First-principles data

Ba2SrGaO (space group P4/mmm, tetragonal) / DFT (r2SCAN) / elastic stiffness c33: 70.46 GPa / elastic stiffness c44: 24.12 GPa / ν (Hill average): 0.254 / vL (polycrystal): 3.688 km s⁻¹ / isotropic aggregate VS: 2.118 km s⁻¹ / Debye temperature ΘD from the average sound velocity: 224.6 K
Sr2TeSeV4O16 (space group C2/m), at 1.5 GPa / DFT-PBEsol / calculated Eg (direct): 1.628 eV
Ca2MgTl4Al2 (space group P1, triclinic) / DFT-PBEsol / density of states N(E) averaged over approximately EF ± 0.4 eV: 0.406 states/eV per atom / energy relative to the ordered C2/m structure: 8.709 meV/atom
ordered Hf0.75Zr0.25S2 (space group R-3m, rhombohedral), +1.2% uniaxial strain along [1-100] / SCAN0 / calculated Eg (direct): 2.715 eV